Calculated properties

| Compound | Symmetry | Functional | Result |
|---|---|---|---|
| erbium nickel germanide ErNiGe2 | Cmcm | PBEsol | density 9.11 g/cm³; states at Fermi level 0.38 per eV per atom |
| rhodium iridium boride RhIrB2 | P-6m2 | PBE | density 12.60 g/cm³; cohesive energy 6.69 eV/atom; states at Fermi level 0.14 per eV per atom |